Simulation summary

compound & symmetry & theory & r2SCAN gap without SOC [eV] \\
\hline
RbHI & C2/m & r2SCAN & 4.85 \\
C2H6TeI2 & C2/c & r2SCAN & 1.86 \\
Sr$_2$Ca$_3$Bi$_4$ & P2$_1$/c & r2SCAN & 0.07 \\
KMgPO4·H2O & Pmn21 & r2SCAN & 5.85 \\
KLiAgPS$_4$ & I-4 & r2SCAN & 2.23 \\
Bi4Po3S3 & R3m & r2SCAN & 0.33 \\
La2OBr3 & C2/m & r2SCAN & 1.14 \\
Ba$_8$AgAs$_5$ & I-4 & r2SCAN & 1.20 \\